SnPtRhSc (I$\bar{4}$m2, tetragonal) / GGA-PBEsol / Debye characteristic temperature from elastic data 305.1 K
ZnHgMg$_2$Se$_4$ (I$\bar{4}$2m, tetragonal) / GGA-PBEsol / Debye characteristic temperature from elastic data 208.4 K